First-principles data

Crystal	Symmetry	Case	Theory	Result	observed
KBiHf2S6	P4/mmm, #123	-	r²SCAN	reciprocal of the direction-averaged inverse hole effective mass 0.641 m_e	-
La2Sc2InGa2N7	Imm2	-	PET-OMAD-S (machine-learned potential)	V/N 12.9 Å³/atom	-
In4Ga4Sb3As5	P3m1, #156	-	PBE	formation enthalpy -0.19 eV/atom	-
HfSn2SiO8	P2/m, #10	-	PBEsol	mass per unit volume 7.119 g cm⁻³; average nearest-neighbor distance 1.947 angstrom; length of lattice vector a 4.623 angstrom; b 3.096 angstrom; c-axis lattice parameter 9.322 angstrom; cell angle beta (conventional cell) 90.94 °	-
TaAs	P-6m2	-	PBE	electronic density of states near the Fermi level (within about 0.2 eV) 0.150 states/eV per atom; average vF 3.834 10⁵ m/s	-
HfZr3Se8	R-3m, #166	-	r²SCAN	V/N 22.4 Å³/atom	-
tetragonal BaTiO3	P4mm	-	GW (G0W0@PBE)	computed bandgap energy 3.32 eV	band gap 3.2 eV (undoped)
germanium selenide	-	isolated sheet, lattice parameters set to GeS values	HSE06@PBE	VBM depth below vacuum 3.64 eV	-